DFT results

Within r²SCAN, the (100) facet of LaAuGaAl2 (Imm2) (8.6 Å slab) is found to have an avg. NN distance r_NN of 2.709 Å, a vertical distance between the film's topmost and bottommost nuclei of 6.855 Å and a min. internuclear distance of 2.493 Å.

Within PET-OMat-S (machine-learned potential), a Cu_Ir center (site 2 of 2) in V3MnIr4 (Cmmm) (1-in-16 replacement) is found to have a substitution energy E_sub of 1.2 eV.

Within HSE, a Zn_In× center in ZnIn2 (Fm-3m) (24 atoms per supercell) (remark: doubtful) is found to have a DOS within ~0.4 eV of E_F of 0.305 states/eV per atom.

Within TPSS, a v_Rb× center in RbMg4P2As (P4/mmm) (32-site supercell, all Δμ = 0 relative to the elemental phases) (remark: doubtful: it includes the strain energy of another functional's geometry) is found to have a formation energy E_f of 2.9 eV.

Fe4Pd5 (I4/mmm) was studied in MACE-MPA-0 (machine-learned potential), where its cell volume per atom equals 14 Å³ per atom.

TiFePt2 (I4/mmm) was studied in r²SCAN, where its lattice parameter a equals 3.888 Å, its c lattice constant equals 7.645 Å, its mass per unit volume equals 14.19 g cm⁻³, its avg. NN distance r_NN equals 2.726 Å and its min. internuclear distance equals 2.726 Å.

Within r²SCAN, an Al_Pt center in PtNi3 (Cmmm) (1-in-8 replacement) is found to have a DOS within ~0.4 eV of E_F of 1.026 states/eV per atom, a spin polarization P close to the Fermi level of -68.55 %, a net spin magnetization integrated over the cell of 20.08 μ_B and a maximum site-projected spin moment of 0.876 μ_B.

Within GGA-PBEsol, a v_Se× center (site 3 of 3) in a sheet of Hf3TiS5Se3 (36-site supercell, all Δμ = 0 relative to the elemental phases) is found to have a formation energy E_f of 2.6 eV.

A Mo_Ti center in TiRu3RhAl3 (P4mm) (1-in-4 replacement) was studied in r²SCAN+rVV10, where its DOS within ~0.4 eV of E_F equals 0.516 states/eV per atom.

Within N12, Sc2Te3 (P-1) is found to have a calculated gap between the highest occupied and lowest unoccupied levels of 0.127 eV.

A Zn_Ru× center in Zr3RuZn2 (P-3m1) (36 atoms per supercell) was studied in GGA-PBEsol, where its calculated gap between the highest occupied and lowest unoccupied levels equals 0.000 eV.

Within PET-OMAD-S (machine-learned potential), the (11-20) facet of Pb3SnS3Se (R3m) (4.2 Å slab) is found to have a specific surface energy of 0.2 J/m^2.

Within GW (G0W0@PBEsol), an ultrathin sheet of Bi2STeI2 (Pm) (1-layer-thick film) is found to have a calculated energy gap of 2.5 eV.

Within WC, PbSnSSe (Cm) is found to have a calculated gap between the highest occupied and lowest unoccupied levels of 0.116 eV.

The (100) surface of CaAuAl (P4/nmm) (15.0 Å film) was studied in MS-B86bl, where its workfunction equals 3.4 eV.

A Si_Sn center in Fe3Sn (P63/mmc) (1-in-6 replacement) was studied in HSE12s, where its DOS within ~0.4 eV of E_F equals 0.271 states/eV per atom and its spin polarization P close to the Fermi level equals -30.88 %.